Calculated properties

At the r²SCAN level, trigonal K2SeO3 in P-3 shows an energy of formation of -1.6 eV/atom. In experiments on K2SeO3 (phase not stated), the formation enthalpy is -979.5 kJ/mol (298 K).

According to r2SCAN+rVV10, monoclinic ScHgKSe3 in P21/m has an energy of formation of -1.2 eV/atom.